Computed values

At the HSE06 with r²SCAN's spin-orbit shift level, HfSe₃/MoTeS bilayer shows a calculated energy gap of MoTeS of 1.49 eV and a calculated energy gap of HfSe₃ of 1.05 eV.